## Si dangling bond (backed by three O) with added O near the interface of SiO2 on Si0.75Ge0.25(110) strained to Si, z = 4.3 Å into amorphous SiO2, with z = 0 at interface 2
HSE06 results
remark: one site in one model; shallow levels aren't counted; a lower structure may be missing
stable charge across the gap of Si0.75Ge0.25: -1 e